DFT results

4H-SiC (P63mc), interstitial Ta, 4H polytype, charge +3, no free-carrier scattering, 1e20 defects/cm³; r2SCAN + T-matrix and Boltzmann transport (remark: this method missed its lab check on dopants that give free carriers; the defect's scattering is probably a little low); average phonon-defect scattering rate at 2 THz 5.4 ns⁻¹; average phonon-defect scattering rate at 3 THz 100 ns⁻¹; average phonon-defect scattering rate at 4 THz 410 ns⁻¹; average phonon-defect scattering rate at 6 THz 170 ns⁻¹; average phonon-defect scattering rate at 8 THz 180 ns⁻¹; average phonon-defect scattering rate at 12 THz 210 ns⁻¹
ZnInGaO4 (R3m, #160), substitutional Ce on the In site (Ce_In), ordered model, charge +1, no free-carrier scattering, 1e20 defects/cm³; HSE06 (partly with r2SCAN force constants) + T-matrix and Boltzmann transport (remark: the same calculation in r2SCAN missed its lab check on dopants that give free carriers; the defect's scattering is probably a little low; the real, disordered material conducts heat much less well); average phonon-defect scattering rate at 0.5 THz 0.0099 ns⁻¹; average phonon-defect scattering rate at 1 THz 0.15 ns⁻¹; average phonon-defect scattering rate at 1.5 THz 0.87 ns⁻¹; average phonon-defect scattering rate at 2 THz 4.5 ns⁻¹; average phonon-defect scattering rate at 3 THz 44 ns⁻¹; average phonon-defect scattering rate at 4 THz 51 ns⁻¹